Calculated properties

monoclinic Ge2N2O (space group Cm, no. 8), P_O, 1 in 6 / AM05 / net spin magnetization integrated over the cell 1 μ_B / largest local magnetic moment (spin contribution) 0.351 μ_B
B6P (space group R-3m), neutral B vacancy (next to 5 B and 1 P), 28-atom cell, P-rich / SevenNet-l3i5 (machine-learned potential) / energy of formation 2.77 eV
trigonal Al-Cu compound Al2Cu(0001) surface (space group P-3m1, no. 164), 18.7 Å film / optB88-vdW / DOS within ~0.2 eV of EF 0.390 states/eV per atom
monoclinic ordered In0.2Al0.8P (space group Cm, no. 8), neutral Al_i, 30-atom cell / GGA-PBE / calculated E_LUMO − E_HOMO 0.000 eV
rhombohedral Pt-Cu-Al compound Pt3CuAl4 (space group R3, no. 146), Au_Cu, 1 in 4 / r²SCAN (remark: doubtful) / DOS within ~0.4 eV of EF 0.210 states/eV per atom
orthorhombic TaNb2CN2 (space group Imm2, no. 44) / GGA-PBE / length of lattice vector a 3.129 Å / unit cell dimension b 4.405 Å / c-axis lattice parameter 9.618 Å / volumetric mass density 10.19 g/cm³ / average nearest-neighbor distance 2.176 Å / shortest interatomic contact 2.136 Å
monoclinic ordered Sn0.75Ge0.25S2 (space group P2/m, no. 10), two-dimensional structure, 1 layer / r2SCAN+D3(BJ) / electron affinity 5.40 eV
trigonal thallium titanium fluoride Tl2TiF6(11-20) surface (space group P-3m1, no. 164), 5.9 Å film / GGA-PBEsol / electron affinity 3.57 eV